triniobium germanide in I-4
functional: r2SCAN
imaginary dielectric function ε2 (interband only) at 0.5 eV: 98
imaginary dielectric function ε2 (interband only) at 0.75 eV: 68
imaginary dielectric function ε2 (interband only) at 1 eV: 50
imaginary dielectric function ε2 (interband only) at 1.25 eV: 39
imaginary dielectric function ε2 (interband only) at 1.5 eV: 33
imaginary dielectric function ε2 (interband only) at 2 eV: 25

Ba2YHfO6 in Fm-3m
functional: r2SCAN
⟨μ_spin(O)⟩ including induced moments: 0.17 μ_B

Ba5MgGa2 in I4/mcm
functional: r2SCAN
magnitude of the Ga quadrupole coupling constant: 23.0 MHz
highest Ga NQR frequency: 11.5 MHz

thallium tungsten fluoride (Tl2WF6) in P21/c
functional: r²SCAN+U
energy above the convex hull: 0.0 meV/atom
crystallographic density Dx: 6.88 g cm⁻³